| crystal | space group | theory | elastic shear modulus [GPa] | E [GPa] |
|---|---|---|---|---|
| GaMgTb | P-62m | r2SCAN+rVV10 | 54 | 127 |